First-principles data

Na3ErCl6 (space group P21/c), (010) surface, 7.3 Å film by CHGNet 0.3.0 (machine-learned potential) → E<sub>surf</sub> 0.17 J/m^2
(11-20) trigonal PtNi<sub>3</sub>Cu<sub>2</sub>Al<sub>4</sub> surface (space group P3m1), 8.0 Å thin film by PBEsol → E<sub>surf</sub> 1.70 J/m^2
(11-20) trigonal LiCrSe<sub>2</sub> surface (space group P-3m1), 10.9 Å thin film by SevenNet-0 (machine-learned potential) → E<sub>surf</sub> 0.58 J/m^2
(10-10) hexagonal Ti<sub>6</sub>CuTe<sub>2</sub> surface (space group P-62m), 6.1 Å thin film by LDA (remark: doubtful: it includes the strain energy of another functional's geometry) → E<sub>surf</sub> 1.47 J/m^2